Calculated properties

SrLa5N6 [C2/m] | DFT (r2SCAN) | cell volume per atom: 18.5 Å^3/atom
Cs5TaO4Cl2 [Amm2] | r2SCAN+rVV10 | electron effective mass m*: 0.48 m_e